First-principles data

Within the study of a defect in HSE06 (with r²SCAN's lattice and size correction), O vacancy in BaTiTeO6 in P-31c is found to have a distance of the anion vacancy's deepest level from a band edge, by HSE06 of 1.90 eV and a defect's donor level by HSE06, below the conduction-band bottom of 1.90 eV.